First-principles data

Q: What does r2SCAN+D3(BJ)-ATM give for AlGaSe5 (space group I-4, No. 82)?
A: The average electronic part of the relative permittivity is 8.995 and the long-wavelength index of refraction (isotropic average) is 2.999.

Task: estimate the MACE-MPA-0 (machine-learned potential) result for Cd6MgO7 (space group Imm2, No. 44).
Answer: polycrystalline shear modulus in the Voigt-Reuss-Hill approximation 20.83 GPa, Hill-averaged Young's modulus 58.12 GPa, largest normal-mode wavenumber at the simulation cell's Brillouin-zone center 493.4 cm-1, Poisson's ratio (Voigt–Reuss–Hill average) 0.395, longitudinal wave velocity of the polycrystalline aggregate 4.505 km s⁻¹ and isotropic aggregate VS 1.876 km s⁻¹

Q: What does LMBJ give for Al2As4Sr3 (space group C2/c, No. 15)?
A: The computed Eg is 1.76 eV.

Q: What does TASK give for O7TaTi3 (space group C222_1, No. 20)?
A: The magnetization M is 0.16 Bohr magnetons per atom.

Task: estimate the vdW-DF-cx result for 1T-MnSe2 (space group P-3m1) (remark: without LO-TO splitting).
Answer: highest phonon wavenumber at q = 0 (without LO–TO splitting) 284 cm-1

Task: estimate the mBEEF result for Ge2NiTa (space group P4/mmm, No. 123).
Answer: E_f 0.01 eV atom⁻¹

Task: estimate the PBEsol+DMFT result for MoV5 (space group P2/m, No. 10).
Answer: largest screened d-shell local moment in the paramagnetic phase 0.341 μB, maximum instantaneous local moment of a d shell 1.927 μB and quasiparticle mass enhancement 1/Z 1.315

Q: What does HSEsol give for hcp iridium (space group P6_3/mmc, No. 194)?
A: The computed Eg is 0.00 eV.
Measurements on Ir (fcc, Fm-3m) find a band gap of 0 eV (a metal, no gap).

Q: What does PBEsol+DMFT give for Co2GaLa (space group R-3m, No. 166)?
A: The largest screened d-shell local moment in the paramagnetic phase is 0.492 μB, the maximum instantaneous local moment of a d shell is 1.496 μB and the quasiparticle mass enhancement 1/Z is 1.679.

Task: estimate the PBEsol on HSE06 bands with spin–orbit coupling result for ScInAl2N4 (space group R-3m) (-3.6% biaxial strain in the (0001) plane).
Answer: isotropically averaged electron mobility μe at 300 K 244.2 cm2/V·s, mean μe in the strained plane at 300 K 267.6 cm2/V·s, out-of-plane component of the electron mobility μn under in-plane strain (300 K) 197.3 cm2/V·s, mean mobility of holes parallel to the strained plane at 300 K 89.39 cm2/V·s and component of the hole mobility tensor normal to the strained plane at 300 K 55.35 cm2/V·s

Task: estimate the DFT-r2SCAN result for GeSi5N8 (space group F-43m).
Answer: mean atomic volume 8.5 Å³/atom

Task: estimate the EV93 result for N3ScW (space group Pm, No. 6).
Answer: computed Eg 0.69 eV

Task: estimate the DFT-r2SCAN result for HfSiW (space group Ima2, No. 46).
Answer: lattice parameter a 5.066 Å, lattice constant b 6.251 Å, c-axis lattice parameter 6.145 Å, mass per unit volume 13.32 g/cm3 and nearest-neighbor distance averaged over all atoms 2.600 Å

Task: estimate the DFT (LDA) result for CuIn4Ni2 (space group I4/mmm, No. 139).
Answer: E_f -0.08 eV atom⁻¹

Task: estimate the DFT-PBEsol result for AuGeIn2Sr (space group I4mm, No. 107) (-0.5% [110] uniaxial strain).
Answer: DOS near EF (about ±0.2 eV) 0.259 states/eV per atom, strain energy 0.146 meV/atom and uniaxial stress σ (positive in tension) -0.390 GPa

Task: estimate the HISS result for Ag2Au3In (space group P-6m2, No. 187).
Answer: computed Eg 0.00 eV